Calculated properties

Crystal & Space group & System & Method & Result \\
\hline
thortveitite-type Sc2Ge2O7 & C2/m & Li_Sc & the study of a defect (r²SCAN, against HSE06's band edges, with one trapped carrier's self-interaction removed) & mid-gap defect formation energy in the most favourable chemical-potential limit 0.72 eV \\
Sc4AgCd3(1 0 4) & P4/mmm & - & r²SCAN & surface energy γ 1.23 J m⁻² \\
Ti3Al5 & P4/mmm & no spin & r²SCAN & volume 15.9 Å³/atom \\
YSn2(1 3 0) & Cmcm & - & r²SCAN & surface energy γ 0.89 J m⁻² \\